Computed values

Q: What does r2SCAN+rVV10 give for the reaction Al* + 3 F* + Hacac(g) → Al vacancy + AlF2(acac)(g) + HF(g) at a top Al atom (originally bonded to 3 O and 3 F) on fluorinated alpha-Al2O3(0001), 15.3 F/nm² (1.37 nm² cell) (remark: this method missed its lab check on which materials etch)?
A: The overall reaction energy per atom removed is 3.66 eV.